{"formula": "Ga4P2AsSb", "sg": "No. 160", "case": "point defect V(Ga) (q = 0) (next to 3 P and 1 Sb), 32-atom host supercell", "xc": "DFT (LDA)", "remark": "doubtful", "net spin moment of the cell [μB]": 0.207, "largest spin moment on one atom [μB]": 0.038}
{"formula": "antifluorite Li2Se", "case": "point defect I(Se), site fraction 1/16", "xc": "BLYP", "remark": "doubtful", "net spin moment of the cell [μB]": 0.133, "largest spin moment on one atom [μB]": 0.006}